DFT results

| crystal | space group | case | functional | result |
|---|---|---|---|---|
| CaMg₂Ag₂ | I4/mmm, no. 139 | biaxially strained by +2% in the (100) plane, cell otherwise fixed | r²SCAN | density of states within about 0.2 eV of the Fermi energy 0.469 states/eV per atom; E_strain 6.135 meV atom⁻¹; average of the two in-plane principal stresses (tension taken as positive) 2.012 GPa |
| Ag₂AuIn | P4/mmm, no. 123 | - | SCAN+rVV10 | density of states within about 0.2 eV of the Fermi energy 0.270 states/eV per atom; average electron speed at the Fermi level 12.40 10⁵ m/s |
| Ti4RhAu3 | I4/mmm | - | WC | density of states within about 0.2 eV of the Fermi energy 1.100 states/eV per atom |
| Pd₂AuIn | P4/mmm, no. 123 | - | r²SCAN | density of states within about 0.2 eV of the Fermi energy 0.173 states/eV per atom; average electron speed at the Fermi level 6.327 10⁵ m/s; Hill shear modulus 56.87 GPa; polycrystalline Young's modulus (Hill) 151.9 GPa; elastic tensor component C11 211.6 GPa; elastic tensor component C12 118.4 GPa |